First-principles data

* CsK3Na4Se4 [No. 215]: RPBE (remark: doubtful: it includes the strain energy of another functional's geometry) formation energy -0.95 eV atom⁻¹
* MoSSe [No. 187], neutral missing S atom, 24-atom host supercell, chemical potentials taken from the elemental phases: rev-vdW-DF2 defect formation enthalpy ΔHf 3.46 eV
* AlB2-type TiB2, neutral missing B atom, 24-atom host supercell: TPSS DOS within ~0.4 eV of EF 0.269 states/eV per atom
* LaCoSi, (100)-cut slab, thickness: approx. 8 Å, indexing: ordered cell, substitution: As for outermost Si: GGA-PBEsol mean nearest-neighbour distance 2.447 angstrom, distance between the outermost atomic planes 6.287 angstrom, dNN between a substituted site and the rest of the film 2.329 angstrom